DFT results

Compound, Symmetry, Method, Remark, Formation enthalpy [eV atom⁻¹]
SrCaCdP2, Cmc21, r²SCAN+rVV10, doubtful: it includes the strain energy of another functional's geometry, -1.11